Calculated properties

r2SCAN predicts that nickel trialuminide [No. 12] (+1% [100] uniaxial strain) has a density of states within about 0.2 eV of the Fermi level of 0.452 states/eV per atom, a mean Fermi velocity of 6.809 10⁵ m/s, an energy relative to the unstrained cell of 0.189 meV/atom and a uniaxial stress, positive in tension of 0.608 GPa.